Calculated properties

- layered hexagonal (held flat) Zn0.67Mg0.33O with Zr on 2.08% of the cation sites and compensating vacancies on 2.08% of the cation sites, stress-free, one quasi-random Zn30Mg16ZrO48 cell: r2SCAN+rVV10 (remark: not checked against measurements) energy difference from the wurtzite phase, E − E_wurtzite 18.3 meV per formula unit
- rock-salt phase of Al0.75Sc0.25N containing 2.08 at.% Be (cation basis) and 2.08 at.% O (anion basis), stress-free, one quasi-random Al35Sc12BeN47O cell: r2SCAN+rVV10 (remark: this method missed its lab check) energy difference from the wurtzite phase, E − E_wurtzite 165.2 meV per formula unit
- Mg/Ge co-substituted AlN in the layered hexagonal phase, kept flat, with cation-site fractions of 4.17% and 4.17%, respectively, stress-free, one quasi-random Al44Mg2Ge2N48 cell: DFT-LDA (remark: not checked against measurements) energy difference from the wurtzite phase, E − E_wurtzite 192.0 meV per formula unit
- zb-GaN:Li,Ti with Li on 8.33% and Ti on 16.7% of cation sites, stress-free, one quasi-random Ga36Ti8Li4N48 cell: r2SCAN+rVV10 (remark: not checked against measurements) energy difference from the wurtzite phase, E − E_wurtzite 60.6 meV per formula unit